Calculated properties

formula & space group & system & theory & remark & result \\
\hline
alpha-Al$_{2}$O$_{3}$ & R$\bar{3}$c & aluminum vacancy neighboring hafnium at the aluminum position, charge +1, spin 3/2, about C1 symmetry, nucleus: O with 4 Al at 1.85 to 2.09 Å, 2.31 Å from the atom with the most spin & HSE06 & the ground state is unsure & oxygen-17 hyperfine interaction tensor eigenvalue closest to zero -2.92 MHz; oxygen-17 hyperfine interaction tensor eigenvalue with the middle absolute value -3.00 MHz; largest-magnitude principal value of the ¹⁷O hyperfine tensor -26.4 MHz; core correction A$_{1c}$ to the ¹⁷O Fermi-contact hyperfine coupling 6.36 MHz \\
amorphous In-Ga-Zn oxide (In:Ga:Zn = 5:1:6) & - & O atom (bonded to 3 In and 1 Zn; 3.24 Å from the defect) at interstitial H (charge +1; as a hydroxyl; nearest metals In at 2.6 Å, In at 2.6 Å, Zn at 2.7 Å, Zn at 2.7 Å and In at 3.0 Å) & r²SCAN & such values missed their lab check; a learned potential made the glass & ¹⁷O C_Q 2.89 MHz; quadrupolar asymmetry parameter η$_{Q}$ 0.36 \\
monoclinic Ga$_{2}$O$_{3}$ & - & titanium at the gallium position neighboring lithium at the gallium position, charge +1, spin 1, on the Ga site with 4 O at a mean 1.84 Å and the Ga site with 6 O at a mean 2.00 Å, about C1 symmetry, nucleus: Ga with 4 O at 1.82 to 1.89 Å, 4.73 Å from the atom with the most spin & DD-PBE0 on HSE06 geometries & the isotropic part lacks core polarization & A$_{iso}$(⁶⁹Ga) -39.0 MHz; axial hyperfine coupling constant b of ⁶⁹Ga (with A∥ = a + 2b) 0.74 MHz \\
OCH$_{3}$-bearing α-cristobalite SiO$_{2}$(101), 4.9 per nm² & - & one impact of a neutral 25 eV Ar atom, incident along the normal, on a line that passes 2.00 Å from H 1.9 Å above the top and 1.51 Å from H 0.6 Å above the top, slab at 0 K & PBEsol on r2SCAN geometries & not checked against measurements; one trajectory, not a mean & ΔE$_{final}$ of the relaxed Ar-holding slab and everything that left it, at rest, relative to the untouched slab plus free Ar 2.08 eV \\
Hf$_{0.5}$Zr$_{0.5}$O$_{2}$ on Si(001) with an interfacial SiO$_{2}$ layer & - & Zr atom (bonded to 6 O at 2.01 to 2.34 Å; 2.2 Å from the defect's centre; 3.1 Å into the amorphous Hf0.5Zr0.5O2 from the SiO2/Hf0.5Zr0.5O2 interface nearest the channel's lower face) at an O vacancy (charge 0; 0.9 Å into the amorphous Hf0.5Zr0.5O2 from the SiO2/Hf0.5Zr0.5O2 interface nearest the channel's lower face) in a stack & PBEsol ΔSCF on HSE06 geometries & atoms' shifts narrowly missed their lab check; one small model of the interface; a final state kept from drawing electrons into an empty level & ΔE$_{B}$(Zr 3d) referenced to the average line position inside the a-Hf$_{0.5}$Zr$_{0.5}$O$_{2}$ layer without the defect -0.08 eV; initial-state component of the Zr 3d binding-energy shift, referenced to the average peak position inside the pristine a-Hf$_{0.5}$Zr$_{0.5}$O$_{2}$ 0.27 eV; Zr 3d final-state shift, referenced to the mean peak position in the interior of the pristine amorphous Hf$_{0.5}$Zr$_{0.5}$O$_{2}$ -0.35 eV \\
F-terminated Si(100)-(2×1) (one F per dimer atom) & - & N atom (in C9H17N2Zr; bonded to 2 C and Zr; one of 2 alike) of reacted ZrCp(NMe2)3 (split into C9H17FN2Zr (with F from the slab, on F) and C2H6N (on Si)), at a coverage of 0.85/nm² & r2SCAN ΔSCF on r2SCAN+rVV10 geometries & not checked against measurements; other products may be lower & ΔE$_{B}$(N 1s) referenced to the mean of 3 N atoms bonded to 2 C and Zr in gas-phase CpZr(NMe2)3 0.40 eV; initial-state part of the N 1s shift (relative to N bonded to 2 C and Zr in gaseous ZrCp(NMe2)3, a mean over 3 such atoms) 1.30 eV; final-state (screening) part of the N 1s shift (relative to N bonded to 2 C and Zr in gaseous ZrCp(NMe2)3, a mean over 3 such atoms) -0.90 eV \\
gaseous BCl3(NH3) & - & name: amminetrichloroboron & binary-encounter-Bethe (BEB) theory on G0W0 levels//ωB97X-D3(BJ) & this method missed its lab check & maximum total ionisation cross section by electron impact 15.6 Å² \\
fluorinated anatase TiO$_{2}$(001) (4.7 nm⁻² terminal F) after O→F exchange of 4.7 O nm⁻², 2 F per O & - & 1.28 nm^2 surface supercell & r2SCAN+rVV10 & a rebuilt layer, which a real surface needn't reach & number of broken back bonds per cell 1 \\